Simulation summary

[LAK on r²SCAN geometries] amorphous In-Ga-Zn-O (In:Ga:Zn = 3:2:1), O atom (bonded to 3 In and 1 Ga; 3.06 Å from the defect) at an O vacancy (charge 0; the missing O was bonded to 3 In and 1 Ga; nearest metals Ga at 1.4 Å, In at 1.8 Å, In at 2.3 Å, In at 2.9 Å and Ga at 3.7 Å) (remark: such values missed their lab check; a learned potential made the glass; the structure isn't a minimum in HSE06): ¹⁷O quadrupole coupling C_Q (eQV_zz/h) = 2.65 MHz
[scalar-relativistic PBE0] an isolated pair of neutral H and Rh atoms, lowest electronic state found, classical scattering by the repulsive part of the potential, by centre-of-mass energy (remark: not checked against measurements): transport cross section at 100 eV = 1.03 Å², transport cross section at 300 eV = 0.510 Å², transport cross section at 1000 eV = 0.182 Å², transport cross section at 3000 eV = 0.0577 Å²
[RPBE ΔSCF on r²SCAN+rVV10 geometries] bare Ir(111) slab, surface Ir atom (bonded to 9 Ir, and to C of the adsorbate; 0.1 Å above the adsorbate-free surface's top heavy atom) beside the adsorbed product of the step Me* → CH2* + H* (earlier: Me is adsorbed alone), areal coverage of 0.98 per square nanometer (remark: the product may have lower forms): iridium 4f7/2 electron binding energy below the Fermi level after calibration against a single experimental peak = 60.56 eV, Ir 4f7/2 chemical shift referenced to the substrate's own Ir 4f7/2 line = -0.24 eV
[PBEsol ΔSCF on r²SCAN+rVV10 geometries] gaseous bis(cyclopentadienyl)osmium (OsCp2), C atom (bonded to H, 2 C and Os; one of 10 alike), isolated, in vacuum (remark: its lab check passed, but lacked some of these elements): C 1s CEBE (vs. vacuum, calibrated to one measured line) = 290.29 eV, C 1s XPS peak shift in binding energy, referenced to C with 4 bonded H neighbours in CH4 vapour = -0.55 eV